DFT results

HgGaTeI (P3m1, No. 156) was studied in MACE-MPA-0+D3(BJ) (machine-learned potential), where its volume per atom equals 32.5 Å³ per atom. Within HSE12s, the (101) surface of Ru2ZnO6 (P42/mnm) (8.1 Å film) (remark: doubtful) is found to have a calculated energy gap of 0.81 eV.